DFT results

A Cl_{O} center (site 2 of 5) in Mg2Zn3O5 in R3m (1 of 15 replaced) was studied in GGA-PBE, where its lattice parameter a equals 3.322 angstrom, its cell length c equals 40.52 angstrom, its doped-site bond distance d_avg, averaged over the 4 nearest neighbours equals 2.461 angstrom and its atomic volume change ΔΩ/Ω0 equals 4.944 %.
Within r²SCAN, a (1 1 0)-oriented antifluorite lithium selenide surface in Fm-3m (17.0 Å slab) is found to have a surface energy per unit area of 0.51 J/m².
A neutral O vacancy (next to 1 Ga and 2 Sc) in ScGa2AlO6 in Cm (30-atom cell, from the pure elements) was studied in revPBE (remark: doubtful: it includes the strain energy of another functional's geometry), where its formation enthalpy equals 4.48 eV.
A Ba_{Hf}^{0} center in BaHfSbBi in R3m (supercell size: 28 atoms, reference: pure elements) was studied in GGA-PBEsol (remark: doubtful: it includes the strain energy of another functional's geometry), where its formation enthalpy equals -0.98 eV.